First-principles data

According to DD-r2SCANH with spin-orbit coupling, LaBiO2Cl2 (#99) has a calculated energy gap of 3.9 eV.
According to r2SCAN+rVV10, NaNbS2 (#194) has an electron DOS mass of 2.09 mₑ, a m*e along the lightest axis of 0.45 mₑ, an electron effective mass in the heaviest direction of 0.78 mₑ, an interband spacing to the next-higher band at the electron band edge of 0.77 eV, a density of states effective mass of holes mdh of 0.66 mₑ and a smallest principal effective mass of holes of 0.51 mₑ.